First-principles data

With r²SCAN shifted to the HSE06 gap, we obtain for KZnSeF [P63mc] an optical absorption edge at 1 μm⁻¹ (direct transitions only) of 3.17 eV, a theoretical excess of the optical onset over the energy gap of 0.01 eV, an optical absorption edge at 10 μm⁻¹ (direct transitions only) of 3.56 eV, a 589 nm absorption coefficient due to k-conserving transitions of 0.00 per μm and a limiting efficiency of a 0.5-micrometre-thick solar cell based on the direct absorption spectrum of 3.0 %.
With r2SCAN, we obtain for ZrNb4Mo [C2/m] an average Bader volume of Zr of 15.2 Å3, an average Bader volume of Nb of 18.4 Å3 and an average Bader volume of Mo of 20.7 Å3.
Calculations on ordered BaPt2Ga1.5Al0.5 [P-4m2] with r2SCAN yield an E_f of -0.9 eV/atom.
Calculations on Fe2P2O7·2H2O [P21/c] with r²SCAN+U yield a compression modulus of 64 GPa.
Calculations on Ti3CrPd12 [P4/mmm] with r2SCAN yield a Ti 3d orbital occupancy per atom of 2.6, an EF-referenced center of mass of the occupied Ti 3d partial DOS of -2.61 eV, a Cr 3d orbital occupancy per atom of 4.8, an EF-referenced center of mass of the occupied Cr 3d partial DOS of -1.55 eV, a Pd 4d orbital occupancy per atom of 9.3 and an EF-referenced center of mass of the occupied Pd 4d partial DOS of -3.11 eV.
With r2SCAN, we obtain for VRh6Ga [P4/mmm] an abs. cross section per particle volume (small sphere in water, 400–700 nm) of 6.9 μm²/μm³ and an abs. cross section per particle volume (small sphere in water, 700–1350 nm) of 2.2 μm²/μm³.
Calculations on Li2CaP2O7 [R32] with r2SCAN yield an abs(CQ) for Ca of 2.46 MHz, a maximum calcium nuclear quadrupole resonance (NQR) frequency of 0.527 MHz, an EFG tensor eigenvalue Vzz for P of 6.52 ×10²¹ V/m² and an electric field gradient asymmetry η at the phosphorus nucleus of 0.00.
Calculations on ordered LaNiGe0.5Si0.5 [P-6m2] with r2SCAN yield a ⟨q_Bader⟩(La) of 1.51 e, a ⟨q_Bader⟩(Ni) of -0.68 e, a ⟨q_Bader⟩(Ge) of -0.87 e and a ⟨q_Bader⟩(Si) of -0.79 e.
Calculations on SmAuAl [Pnma] with r2SCAN yield a DOS at EF of 0.58 per eV per atom.
Calculations on KPuN2 [R-3m] with r2SCAN yield a K 3p orbital occupancy per atom of 6.0, an EF-referenced center of mass of the occupied K 3p partial DOS of -14.89 eV, a Pu 6d orbital occupancy per atom of 1.7, an EF-referenced center of mass of the occupied Pu 6d partial DOS of -3.16 eV, a Pu 5f orbital occupancy per atom of 4.9 and an EF-referenced center of mass of the occupied Pu 5f partial DOS of -1.76 eV.
With r2SCAN, we obtain for Ba6Mg15In8 [Fm-3m] a V/N of 31 Å³ per atom.
Calculations on double perovskite Sr2LaBiO6 with r2SCAN yield a bulk modulus divided by modulus of rigidity of 2.19, a speed of longitudinal sound waves of 5.40 km s⁻¹, a shear wave velocity of 2.88 km s⁻¹, a mean sound velocity vm of 3.21 km s⁻¹, a Debye temperature (ΘD) of 380 K and a minimum lattice thermal conductivity of 0.98 W/mK.